We ran DFT-r2SCAN on tetragonal GaMoHf (#107) and found that its intrinsic resistivity at 300 K is 75.5 uOhm cm.
We ran DFT-PBEsol on hexagonal V₂CGa (#194) and found that its intrinsic resistivity at 300 K is 18.2 uOhm cm.
When tetragonal AlTa₄ (#87) is calculated with DFT-PBEsol, the intrinsic resistivity at 300 K is 64.2 uOhm cm.
When trigonal Zr₆CO₂ (#162) is calculated with DFT-r2SCAN (remark: doubtful), the intrinsic resistivity at 300 K is 140.8 uOhm cm.
When tetragonal silicon monoarsenide (#107) (fixed GeAs cell) is calculated with DFT-r2SCAN, the intrinsic resistivity at 300 K is 12.1 uOhm cm.
Experimentally, W (Im-3m) has a resistivity of 5.49 μΩ cm (bulk). When wolfram is calculated with DFT-PBEsol, the intrinsic resistivity at 300 K is 5.1 uOhm cm.
We ran DFT-PBEsol on orthorhombic ZnSr (#63) (fixed SrAl cell) and found that its intrinsic resistivity at 300 K is 31.4 uOhm cm.
When tetragonal ZrHf₂Mg (#99) is calculated with DFT-PBEsol, the intrinsic resistivity at 300 K is 39.9 uOhm cm.
When tetragonal Ga₂ZnPdY (#119) is calculated with DFT-r2SCAN, the intrinsic resistivity at 300 K is 21.8 uOhm cm.
When cubic SnLu₃C (#221) (fixed Sc₃SnC cell) is calculated with DFT-PBEsol, the intrinsic resistivity at 300 K is 20.2 uOhm cm.
When trigonal VWNb₂C₄ (#156) is calculated with DFT-PBEsol, the intrinsic resistivity at 300 K is 56.4 uOhm cm.
We ran DFT-PBEsol on ScZrRh2 (Fm-3m) (remark: doubtful) and found that its intrinsic resistivity at 300 K is 20.9 uOhm cm.
When tetragonal Mo₅Nb₃ (#115) is calculated with DFT-r2SCAN, the intrinsic resistivity at 300 K is 5.3 uOhm cm.
We ran DFT-r2SCAN on Lu3As2S (P-3m1) (on the lattice of Sc3As2S) and found that its intrinsic resistivity at 300 K is 14.6 uOhm cm.
We ran DFT-PBEsol on tetragonal Cu₂Ta₃ (#139) and found that its intrinsic resistivity at 300 K is 21.1 uOhm cm.
When Ru2PtAl3 (P4/mmm) is calculated with DFT-r2SCAN, the intrinsic resistivity at 300 K is 7.3 uOhm cm.